Computed values

GaScO₃ in R3̄, rhombohedral was studied in PET-MAD-S 1.6 (machine-learned potential), where its atomic volume equals 10.7 Å^3/atom.